DFT-PBEsol gives AlGa4Sb2As3 (No. 8) an enthalpy of formation of -0.23 eV atom⁻¹.
DFT-PBEsol gives Ca2PN3 (No. 36) a static dielectric constant of 11.6.
CAM-B3LYP predicts that KYF4 (No. 123) has a theoretical bandgap energy of 11.82 eV.
DFT-PBEsol gives WVS3Se (No. 156) (+0.5% isotropic strain within the (0001) plane) a N(E) within ~0.2 eV of E_F of 0.338 states/eV per atom, a near-E_F spin polarization of -49.83 % and a maximum spin magnetic moment on a single atom of 0.909 μ_B.
r2SCAN+D3(BJ) predicts that Sb2S2Te (No. 166) (+0.75% isotropic strain within the (0001) plane) has an out-of-plane strain ε_⊥ for the (0001) orientation of -0.786 %.
vdW-DF-cx gives PtSSe (No. 12) (-1.2% isotropic strain within the (100) plane) a V/N of 20.8 Å³/atom.
DFT-HSE06 gives Cs3TaS2Se2 (No. 42) (+2% isotropic strain within the (001) plane) a theoretical minimum direct band gap of 3.392 eV, a strain energy of 3.099 meV per atom and a ⟨σ_∥⟩ (tension positive) of 0.593 GPa.
BLYP+U gives anti-ThCr2Si2-type Gd2BiO2 (-2% isotropic strain within the (001) plane) a theoretical bandgap energy of 0.00 eV.
DFT-r2SCAN predicts that KNa2PO3S (No. 8) has an electron effective mass of 0.43 m0.
PET-OMAD-S (machine-learned potential) predicts that CdBe2S2Se (No. 44) (under uniaxial strain of +0.8% in the [100] direction) has a V/N of 18.0 Å³/atom.
DFT-r2SCAN gives TiGa2Al (No. 119) a bulk resistivity at room temperature of 11.0 micro-ohm cm.
DFT-PBEsol predicts that LaYPd4Al2 (P-6m2) (remark: without LO-TO splitting) has a highest optical phonon frequency at Γ of 290 1/cm.
r2SCAN+rVV10 gives TaNb2Ru3Ni3Cu3 (No. 2) a theoretical bandgap energy of 0.00 eV.
LAK gives Pt3Pd5 (No. 166) a V/N of 16.1 Å³/atom.
r2SCAN+rVV10 predicts that InGaTe2 (P4/mmm) (at 6 GPa) has a N(E) within ~0.2 eV of E_F of 0.401 states/eV per atom.
PET-OMAD-S (machine-learned potential) predicts that Li2SrGeSe2S2 (No. 42) has a lowest zone-center optical phonon frequency (negative if imaginary) of 76.82 1/cm.
DFT (LDA) gives RhGa (No. 221) (at the lattice parameters of CoGa) (remark: without LO-TO splitting) a highest optical phonon frequency at Γ of 296 1/cm.
PET-OMAD-S+D3(BJ) (machine-learned potential) predicts that InGa5BAs7 (R3m) (+1.5% uniaxial strain along [0001]) has a strain energy of 2.048 meV per atom and a uniaxial stress σ (positive in tension) of 2.007 GPa.
DFT-PBEsol gives Ti2CO (R3m) a ρ × λ (directional average) of 30.96 10⁻¹⁶ Ω m², an ab-plane ρ × λ of 25.87 10⁻¹⁶ Ω m², a c-axis resistivity scaling figure of merit (ρ_0λ) of 51.04 10⁻¹⁶ Ω m², a Poisson's ratio from the Hill-averaged bulk and shear moduli of 0.240, a longitudinal sound speed in the polycrystalline material of 9.210 km/s and a S-wave velocity of the polycrystalline material of 5.388 km/s.
DFT (LDA) predicts that Hf2ZrAl3 (No. 65) (at the lattice parameters of Hf2ZrIn3) has a N(E) within ~0.2 eV of E_F of 0.827 states/eV per atom.
PBEsol+D3(BJ) gives GaAl2P3 (No. 119) (+1% isotropic strain within the (001) plane) a strain energy of 1.588 meV per atom and a ⟨σ_∥⟩ (tension positive) of 1.264 GPa.
DFT-PBEsol gives Cd5ZnSSe5 (R3) (+1% biaxial strain in the (0001) plane, other dimensions held) a theoretical minimum direct band gap of 0.686 eV.
optPBE-vdW predicts that Pd5Ag (No. 123) has a V/N of 15.9 Å³/atom.
r2SCAN-L gives Pb2FeO2F2 (I4/mmm) a theoretical bandgap energy of 0.00 eV.
rVV10 gives Ti3S3Se2Te (No. 156) (remark: without LO-TO splitting) a highest optical phonon frequency at Γ of 352 1/cm.
PET-OMat-S (machine-learned potential) predicts that LiSr2NS (P4/mmm) has an enthalpy of formation of -1.13 eV atom⁻¹.
DFT-HSE06 predicts that La2AsO2 (I4/mmm) (on the lattice of Y2AsO2) has a theoretical bandgap energy of 0.00 eV.
DFT (LDA) predicts that Na2TlInBr4 (No. 10) (remark: doubtful) has an electron effective mass of 0.51 m0.
r2SCAN+SOC gives TiTa2Al4 (No. 139) a theoretical bandgap energy of 0.00 eV.
DFT-r2SCAN predicts that Ti3CuZn2 (P4/mmm) (remark: doubtful) has a net spin moment of 0.46 Bohr magnetons per atom.
MACE-MPA-0+D3(BJ) (machine-learned potential) gives Li4Zn4As3P (No. 8) an enthalpy of formation of -0.51 eV atom⁻¹.
PBEsol+DMFT predicts that Ta2W3Nb2 (No. 166) has a largest persistent d-electron local moment in the paramagnet of 0.091 μ_B, a max. instantaneous d moment of 1.714 μ_B and a quasiparticle mass renormalisation of 1.029.